We ran r²SCAN + SOC on Cs<sub>3</sub>Ge<sub>2</sub>BO<sub>7</sub> (space group #15) and found that its hole-band spin splitting is 0.00 meV, its spin-splitting coefficient α<sub>VB</sub> is 0.00 eV Å, its conduction-band spin splitting is 0.00 meV and its k-linear conduction-band spin-splitting coefficient is 0.00 eV Å.
We ran r²SCAN + SOC on ordered Cs<sub>0.25</sub>Rb<sub>0.5</sub>K<sub>0.25</sub>Au (space group #166) and found that its hole-band spin splitting is 0.00 meV, its spin-splitting coefficient α<sub>VB</sub> is 0.00 eV Å, its conduction-band spin splitting is 0.00 meV and its k-linear conduction-band spin-splitting coefficient is 0.00 eV Å.
We ran r²SCAN + SOC on garnet-type Sr<sub>3</sub>In<sub>2</sub>Ge<sub>3</sub>O<sub>12</sub> and found that its hole-band spin splitting is 0.00 meV, its spin-splitting coefficient α<sub>VB</sub> is 0.00 eV Å, its conduction-band spin splitting is 0.00 meV and its k-linear conduction-band spin-splitting coefficient is 0.00 eV Å.
When La<sub>4</sub>N<sub>2</sub>Se<sub>3</sub> (space group #62) is calculated with r²SCAN + SOC, the hole-band spin splitting is 0.00 meV, the spin-splitting coefficient α<sub>VB</sub> is 0.00 eV Å, the conduction-band spin splitting is 0.00 meV and the k-linear conduction-band spin-splitting coefficient is 0.00 eV Å.
When Hf<sub>2</sub>CoRhBi<sub>2</sub> (space group #6) is calculated with r²SCAN + SOC, the hole-band spin splitting is 0.00 meV, the spin-splitting coefficient α<sub>VB</sub> is 0.11 eV Å, the conduction-band spin splitting is 9 meV and the k-linear conduction-band spin-splitting coefficient is 0.14 eV Å.
We ran r²SCAN + SOC on C6H13CdNO9 (space group P21) and found that its hole-band spin splitting is 5 meV and its conduction-band spin splitting is 0.00 meV.
When CsZnScTe3 (space group Cmcm) is calculated with r²SCAN + SOC, the hole-band spin splitting is 0.00 meV, the spin-splitting coefficient α<sub>VB</sub> is 0.00 eV Å, the conduction-band spin splitting is 0.00 meV and the k-linear conduction-band spin-splitting coefficient is 0.00 eV Å.
When C<sub>15</sub>H<sub>10</sub>BrClO<sub>3</sub>S (space group #2) is calculated with r²SCAN + SOC, the hole-band spin splitting is 0.00 meV, the spin-splitting coefficient α<sub>VB</sub> is 0.00 eV Å, the conduction-band spin splitting is 0.00 meV and the k-linear conduction-band spin-splitting coefficient is 0.00 eV Å.